First-principles data

DFT (PBEsol) predicts that tetragonal TiNbMoAl5 (P4/mmm) has a density of states within about 0.2 eV of the Fermi energy of 0.641 states/eV per atom, a VRH shear modulus G of 64.56 GPa, a VRH-averaged elastic modulus E of 167.1 GPa, an elastic modulus C11 of 184.3 GPa, an elastic modulus C12 of 146.9 GPa and an elastic modulus C13 of 87.68 GPa.

DFT (PBEsol) gives rhombohedral BaLaTe2 (R-3m) a density of states within about 0.2 eV of the Fermi energy of 0.500 states/eV per atom, an average Fermi velocity of 5.299 10⁵ m/s, a VRH shear modulus G of 23.06 GPa, a VRH-averaged elastic modulus E of 59.13 GPa, an elastic modulus C11 of 74.27 GPa and an elastic modulus C12 of 22.77 GPa.

r²SCAN+SOC predicts that CaPt3Si (I4mm) has a density of states within about 0.2 eV of the Fermi energy of 0.235 states/eV per atom.

HSE06 hybrid DFT gives BaMgAl3 (I-4m2) (-1% uniaxial strain along [100]) a density of states within about 0.2 eV of the Fermi energy of 0.279 states/eV per atom, a ΔE vs. the undeformed cell of 0.563 meV atom⁻¹ and a tension-positive uniaxial stress of -0.777 GPa.